{"compound": "TiSnF8", "space_group": "P-1", "method": "r2SCAN+rVV10", "magnetic moment [μB/atom]": 0.00}